Simulation summary

1. RuAl(110)/FE-Hf0.5Zr0.5O2(001) (Pca2_1)/RuAl(110) junction at zero bias (short circuit), 8 cation planes thick, ordered alloy, CsCl-type RuAl strained to fit the film, abrupt single-domain model, polarization counted from cubic fluorite, polarized from bottom to top, with one O moved from the film's outermost layer into the electrode at the bottom interface, one per 79 Å², neutral cell: r2SCAN+rVV10 (remark: not checked against measurements) distance from the vacancy to the nearest Zr atom after relaxation 2.23 Å, distance from the vacancy to the nearest Ru atom after relaxation 1.94 Å, distance from the vacancy to the nearest O atom after relaxation 2.47 Å, distance from the vacancy to the nearest Hf atom after relaxation 2.23 Å, distance from the vacancy to the nearest Al atom after relaxation 1.94 Å, distance from the moved O to the nearest Ru (after relaxation) 2.11 Å